DFT results

At the harmonic transition-state theory on r²SCAN+rVV10//rev-vdW-DF2 level, H2O* decomposition to OH* and H* on the (0001) face of ruthenium carrying 2.5 acetylacetonate groups per square nanometer (1.59 nm² cell, acac: acetylacetonate) (remark: the same calculation in rev-vdW-DF2 missed its lab check on clean surfaces' barriers) shows a log10(k_f/s⁻¹) at 200 °C of -1.2, a log10(k_f/s⁻¹) at 300 °C of 1.4, a log10(k_f/s⁻¹) at 400 °C of 3.2 and a log₁₀(k_−1/s⁻¹), reverse step, per site with θ = 1 for each reacting adsorbate, T = 300 °C of 0.3. According to harmonic transition-state theory on optB88-vdW//rev-vdW-DF2, the decomposition of SiH3CH3* to SiH2CH3* + H* over Ni/Si-terminated NiSi(111) in the presence of coadsorbed CH2CHCH2 (1.7 nm⁻²) (1.16 nm² cell) (remark: the same calculation in rev-vdW-DF2 missed its lab check on clean surfaces' barriers) has a log10(k_f/s⁻¹) at 200 °C of 10.2, a log10(k_f/s⁻¹) at 300 °C of 10.5, a log10(k_f/s⁻¹) at 400 °C of 10.6, a log₁₀(k_−1/s⁻¹), reverse step, per site with θ = 1 for each reacting adsorbate, T = 300 °C of 1.5 and a log10 of the reactive uptake coefficient at 300 °C, excluding site blocking by the layer of -0.8. According to harmonic transition-state theory on optB88-vdW//rev-vdW-DF2, H2* → 2 H* on acac-precovered Rh(211) (2.2 acac/nm²) (1.78 nm² cell, acac: acetylacetonate) (remark: the same calculation in rev-vdW-DF2 missed its lab check on clean surfaces' barriers; it may split as it lands) has a log10(k_f/s⁻¹) at 200 °C of 13.0, a log10(k_f/s⁻¹) at 300 °C of 13.0 and a log10(k_f/s⁻¹) at 400 °C of 13.0. At the harmonic transition-state theory on optB88-vdW//rev-vdW-DF2 level, the reaction Cu(P(CH3)3)(Cp)* → Cu(P(CH3)3)* + (Cp)* on Al-terminated θ-CuAl2(001) precovered with 21.9 Cu per nm² (1.83 nm² cell) (remark: the same calculation in rev-vdW-DF2 missed its lab check on clean surfaces' barriers; an adsorbate's ring lies on the surface, and has nearly left its metal; it may split as it lands; the layer has a lower arrangement that the search missed; the saddle has no imaginary mode on a rigid slab; the layer is metastable; may be too fast, as any rise to the separated fragments isn't counted) shows a log10(k_f/s⁻¹) at 200 °C of 12.3, a log10(k_f/s⁻¹) at 300 °C of 12.3 and a log10(k_f/s⁻¹) at 400 °C of 12.4. According to harmonic transition-state theory on rev-vdW-DF2, the reaction CH3CH2C* → CH3CHC* + H* on Si/Ti-terminated C54-TiSi2(131) (axes a < b < c) (remark: this method missed its lab check on barriers) has a log10(k_f/s⁻¹) at 200 °C of 8.3, a log10(k_f/s⁻¹) at 300 °C of 9.2, a log10(k_f/s⁻¹) at 400 °C of 9.8 and a log₁₀(k_−1/s⁻¹), reverse step, per site with θ = 1 for each reacting adsorbate, T = 300 °C of 9.4. At the harmonic transition-state theory on optB88-vdW//rev-vdW-DF2 level, the reaction MoHCp(CO)* → MoH(Cp)* + CO* on Mo(110) (remark: the same calculation in rev-vdW-DF2 missed its lab check on barriers; only an estimate, as no saddle converged) shows a log10(k_f/s⁻¹) at 200 °C of 3.9, a log10(k_f/s⁻¹) at 300 °C of 5.6 and a log10(k_f/s⁻¹) at 400 °C of 6.7. At the harmonic transition-state theory on rev-vdW-DF2 level, the reaction Ir(EtCp)(chd)* → Ir(cyclo[C(CHCH3)CHCHCHCH])(chd)* + H* on Ir(111) precovered with 3.7 NH per nm² (1.61 nm² cell, chd: 1,3-cyclohexadiene) (remark: this method missed its lab check on clean surfaces' barriers; the layer has a lower arrangement that the search missed; the search may have missed a lower arrangement of the layer; may be too fast, as any rise to the separated fragments isn't counted) shows a log10(k_f/s⁻¹) at 200 °C of 1.8, a log10(k_f/s⁻¹) at 300 °C of 3.7 and a log10(k_f/s⁻¹) at 400 °C of 5.1. At the harmonic transition-state theory on optB88-vdW//rev-vdW-DF2 level, the reaction SiH4* → SiH3* + H* on Si-terminated tetragonal WSi2(112) precovered with 14.5 Si per nm² (1.24 nm² cell) (remark: the same calculation in rev-vdW-DF2 missed its lab check on clean surfaces' barriers; the surface itself rearranges; the layer rearranges into a lower form than its reference; an adsorbed state may be short-lived; the search may have missed a lower arrangement of the layer) shows a log10(k_f/s⁻¹) at 200 °C of 6.9, a log10(k_f/s⁻¹) at 300 °C of 7.6 and a log10(k_f/s⁻¹) at 400 °C of 8.1.